DFT results

Q: What does PBEsol give for Pt3CoGe2Si2 [Pm, #6]?
A: The volume per atom is 14.6 A^3/atom.

Task: estimate the AM05 result for B27 titanium monosilicide (+1.5% uniaxial strain along [001]).
Answer: volume per atom 14.6 A^3/atom